Calculations on orthorhombic SiO(SO3) (Pnma) with r2SCAN+rVV10 yield a net spin moment of 0.00 Bohr magnetons per atom. With DFT-r2SCAN, we obtain for rhombohedral Cs4ZnP2 (R-3m) (temperature: 300) a κ_L along the highest-κ direction at room temperature (r2SCAN, BTE) of 0.62 W/(m K), an isotope-pure κ_ph at room temperature, averaged over directions (BTE, r2SCAN) of 0.59 W/(m K), a four-phonon (4ph) share of scattering among the phonons responsible for heat transport at room temperature from the Peierls–Boltzmann equation in r2SCAN of 15.3 %, a phonon mean free path at 50% cumulative lattice thermal conductivity at room temperature (BTE, r2SCAN) of 14.0 nm, an a-axis lattice thermal conductivity at room temperature (r2SCAN, phonon BTE) of 0.62 W/(m K) and a r2SCAN lattice thermal conductivity κ_L in the b direction at room temperature from the phonon Boltzmann equation of 0.62 W/(m K).